cubic Rb<sub>2</sub>NbCl<sub>6</sub> (Fm-3m), antimony-for-niobium substitution, 1/4 substitution
functional: r2SCAN+SOC
remark: doubtful: the average over energy may be far from the value at the Fermi level itself, and can even change the other way
D(E) averaged from about 0.4 eV below to about 0.4 eV above E<sub>F</sub>: 0.604 states/eV per atom